Calculated properties

## InAs (space group F-43m), in compression along [110], other stresses relaxed
r2SCAN results
In-As bond length (most elongated or least shortened bond) under a compressive strain of 10%: 2.630 angstrom
In-As bond length (most elongated or least shortened bond) under a compressive strain of 12%: 2.626 angstrom